First-principles data

Crystal & Symmetry & System & Method & Remark & Total magnetic moment per cell [μ_B] & Largest atomic spin magnetic moment [μ_B] \\
\hline
In$_{4}$S$_{2}$SeTe & #156 & neutral In-on-S antisite (site 1 of 2), 32-atom host supercell & r²SCAN+rVV10 & doubtful: the moment doesn't fit the electron count, so bands are partly filled on this k-mesh & 0.556 & 0.067 \\
coesite (O$_{2}$Si) & - & Ag on the Si site (site 1 of 2), site fraction 1/8 & rSCAN & - & 1 & 0.399 \\
fergusonite LaNbO$_{4}$ & - & Ba on the La site, site fraction 1/4 & PBE & - & 0.999 & 0.078 \\
lithium carbide LiC & #71 & P on the C site, site fraction 1/16 & revPBE & - & 1 & 0.340 \\
C$_{2}$HfSi & #156 & Al on the Si site (site 3 of 3), site fraction 1/9 & MS2 & doubtful: the moment doesn't fit the electron count, so bands are partly filled on this k-mesh & 0.763 & 0.069 \\
ε-InSe & #187 & Bi on the Se site (site 1 of 2), Bi doping level: 6.25% & r2SCAN & doubtful & 0.333 & 0.033 \\
GeO$_{8}$Si$_{3}$ & #5 & neutral Si vacancy (site 2 of 2), 48-atom host supercell & PBE+D3(BJ) & - & 4 & 0.906 \\
GeSb$_{2}$SeTe$_{3}$ & - & Pb on the Sb site (site 2 of 2) in a sheet, in-plane ε$_{xx}$ = ε$_{yy}$ = +1%, 1/8 substitution & PBE & doubtful & 0.000 & 0.000 \\